Computed values

Within DFT-r2SCAN, MgO (magnesia) [P4_2/mnm] is found to have a bulk modulus of 121 GPa. Experimentally, MgO (phase not stated) has a bulk modulus of 156 GPa (isothermal, Murnaghan fit to 94.1 GPa, diamond anvil compression).